Relaxed structures from a DFT study of 4H-SiC (P63mc) with Pb on 2.78% of the C sites (1.3×10²¹ cm⁻³); periodic array of neutral dopants, site beside 4 Si (hexagonal), at the undoped r2SCAN lattice

They can include metastable forms, forms that only their symmetry keeps from distorting, and reference structures, such as a clean host or a free molecule. Many lattices were held, and may come from another functional.

A doped cell (35 C, 1 Pb and 36 Si atoms), relaxed in r2SCAN on the undoped crystal's lattice:
72
Lattice="9.2335 0 0 -4.6167 7.9964 0 0 0 10.0772" pbc="T T T"
Si 4.617 2.665 0.019
Si 0 5.331 0.003
Pb 0 0 1.818
C 3.143 0.008 1.885
C 6.09 0.008 1.885
C 1.578 2.718 1.885
C 4.617 2.665 1.904
C 7.655 2.718 1.885
C 0 5.331 1.887
C 3.052 5.27 1.885
C 6.182 5.27 1.885
Si 3.079 1.778 2.532
Si 6.154 1.778 2.532
Si -1.55 4.436 2.505
Si 1.55 4.436 2.505
Si 4.617 4.441 2.532
Si 0 7.121 2.505
Si 0 2.129 2.669
Si -2.773 6.932 2.669
Si 2.773 6.932 2.669
C 3.073 1.774 4.428
C 6.161 1.774 4.428
C -1.537 4.444 4.401
C 1.537 4.444 4.401
C 4.617 4.448 4.428
C 0 7.105 4.401
C 0 1.838 4.511
C -3.025 7.078 4.511
C 3.025 7.078 4.511
Si 0 0 5.014
Si 4.617 2.665 5.045
Si 0 5.331 5.033
Si -1.551 2.693 5.069
Si 1.551 2.693 5.069
Si -3.06 5.307 5.069
Si 3.06 5.307 5.069
Si -1.509 7.993 5.069
Si 1.509 7.993 5.069
C 0 0 6.919
C -1.551 2.691 6.928
C 1.551 2.691 6.928
C 4.617 2.665 6.936
C -3.062 5.308 6.928
C 0 5.331 6.926
C 3.062 5.308 6.928
C -1.511 7.994 6.928
C 1.511 7.994 6.928
Si 1.582 0.913 7.491
Si 7.651 0.913 7.491
Si 4.617 6.17 7.491
Si 4.617 0.896 7.581
Si 0 3.556 7.559
Si 3.085 3.55 7.581
Si 6.149 3.55 7.581
Si -1.537 6.218 7.559
Si 1.537 6.218 7.559
C 1.596 0.921 9.343
C 7.638 0.921 9.343
C 4.617 6.154 9.343
C 4.617 0.892 9.466
C 0 3.554 9.453
C 3.081 3.552 9.466
C 6.153 3.552 9.466
C -1.539 6.22 9.453
C 1.539 6.22 9.453
Si 0 0 9.603
Si 3.078 0 10.071
Si 6.156 0 10.071
Si -1.539 2.665 10.071
Si 1.539 2.665 10.071
Si -3.078 5.331 10.071
Si 3.078 5.331 10.071

A doped cell (35 C, 1 Pb and 36 Si atoms), relaxed in r2SCAN on the undoped crystal's lattice:
72
Lattice="9.2335 0 0 -4.6167 7.9964 0 0 0 10.0772" pbc="T T T"
Si 3.078 0.006 0.014
Si -1.539 2.665 0.003
Si 1.543 2.664 0.014
Si 4.612 2.664 0.014
Si -3.079 5.332 0.003
Si 0 5.332 0.003
C 0.054 0.032 1.778
C 6.101 0.032 1.778
C 3.077 5.269 1.778
C 3.077 0.002 1.889
C 1.54 2.666 1.889
C 4.615 2.665 1.889
C 7.694 2.663 1.896
C 0.002 5.333 1.896
C 6.152 5.333 1.896
Si 3.077 7.108 2.075
Si 0.008 1.774 2.509
Si 3.078 1.778 2.519
Si 6.147 1.773 2.509
Si -1.539 4.443 2.526
Si 1.546 4.438 2.509
Si 4.609 4.438 2.509
Si -3.078 7.118 2.51
Si -0.001 7.118 2.509
C 0.034 1.837 4.408
C 3.078 1.778 4.415
C 6.121 1.837 4.408
C -1.539 4.443 4.414
C 1.505 4.384 4.408
C 4.651 4.384 4.408
C -3.01 7.109 4.408
C -0.068 7.108 4.408
Pb 3.078 7.108 4.376
Si -1.539 2.666 5.033
Si 1.535 2.669 5.032
Si 4.621 2.668 5.032
Si -3.078 5.332 5.033
Si 0 5.331 5.033
Si -1.539 7.992 5.032
Si 0.312 0.181 5.192
Si 5.844 0.181 5.192
Si 3.078 4.971 5.192
C 3.078 0.002 6.927
C -1.539 2.668 6.92
C 1.54 2.665 6.927
C 4.615 2.665 6.927
C -3.076 5.33 6.921
C -0.002 5.33 6.921
C 0.051 0.03 7.028
C 6.105 0.03 7.027
C 3.078 5.273 7.028
Si 1.575 0.91 7.603
Si 4.581 0.91 7.603
Si 7.694 0.903 7.562
Si 3.078 3.513 7.603
Si 0.002 3.553 7.559
Si 6.153 3.553 7.559
Si -1.539 6.223 7.559
Si 1.527 6.213 7.562
Si 4.629 6.213 7.562
C 7.694 0.896 9.441
C 1.532 6.216 9.441
C 4.623 6.216 9.441
C 1.576 0.911 9.455
C 4.58 0.91 9.455
C 3.078 3.512 9.455
C 0.002 3.553 9.457
C 6.153 3.553 9.457
C -1.539 6.223 9.457
Si 0.037 0.022 10.008
Si 6.118 0.022 10.008
Si 3.078 5.288 10.008
